Computed values

compound	case	theory	result
isolated neutral Cl–Zr atom pair	sign convention: + for a positive Zr end, state: lowest found	scalar-relativistic r²SCAN	dipole moment at a separation of 0.6 Å -1.14 D; dipole moment at a separation of 0.7 Å 1.84 D; dipole moment at a separation of 0.8 Å 1.66 D; dipole moment at a separation of 0.9 Å 0.04 D; dipole moment at a separation of 1 Å 1.34 D; dipole moment at a separation of 1.1 Å 0.71 D
gaseous MoOBr3	-	PBE0-D3(BJ)	molecular dipole 0.82 D; HOMO level -7.02 eV; computed HOMO–LUMO energy gap 2.80 eV; zero-point energy 15.1 kJ mol⁻¹; Sm° (T = 298 K) 403 J/(mol K)
gaseous InMe2(SiCl3)	-	PBE0-D3(BJ)	magnitude of the dipole moment 3.57 D; energy of the highest occupied molecular orbital -7.25 eV; computed HOMO-LUMO energy gap 5.22 eV; ZPE 200.8 kJ mol⁻¹; standard-state entropy at 298 K 501 J/(mol K); ω of the strongest IR band (harmonic) 551 cm⁻¹
isolated neutral As–Sb atom pair	sign convention: + for a positive Sb end, state: lowest found	scalar-relativistic r²SCAN	dipole moment at a separation of 0.7 Å -1.68 D; dipole moment at a separation of 0.8 Å -1.06 D; dipole moment at a separation of 0.9 Å -0.27 D; dipole moment at a separation of 1 Å 0.21 D; dipole moment at a separation of 1.1 Å 0.41 D; dipole moment at a separation of 1.2 Å 0.48 D
gaseous W(SiCl3)Cl4	-	ωB97X-D3(BJ)	net dipole moment 1.17 D
gaseous P(CF3)3	-	PBE0-D3(BJ)	magnitude of the dipole moment 0.83 D; energy of the highest occupied molecular orbital -9.24 eV; computed HOMO-LUMO energy gap 8.10 eV; ZPE 117.5 kJ mol⁻¹; standard-state entropy at 298 K 458 J/(mol K); ω of the strongest IR band (harmonic) 1207 cm⁻¹
gaseous SiMe2(OiPr)	name: isopropoxodimethylsilicon	ωB97M-V without VV10//ωB97X-D3(BJ)	net dipole moment 0.99 D
gaseous SbI2	name: antimony diiodide	ωB97M-V without VV10//ωB97X-D3(BJ)	net dipole moment 1.59 D